DFT results

In<sub>2</sub>Al<sub>3</sub>P<sub>5</sub> (R3m, #160), biaxial ε<sub>∥</sub> = +1%, (0001) plane
functional: TPSS
orientationally averaged effective hole mass (harmonic average): 0.321 m0

BaSrCu<sub>2</sub>S<sub>2</sub>F<sub>2</sub> (P4mm, #99)
functional: GGA-PBEsol
formation energy from the elements: -2.10 eV/atom

Mn<sub>3</sub>Cu (Pmmn, #59), -2.25% uniaxial strain parallel to [001]
functional: MACE-MPA-0 (machine-learned potential)
E<sub>strain</sub>: 2.975 meV atom⁻¹
uniaxial normal stress (compression negative): -3.205 GPa

La<sub>2</sub>Cu<sub>6</sub>Al (P-3m1, #164)
functional: GGA-PBEsol
formation energy from the elements: -0.15 eV/atom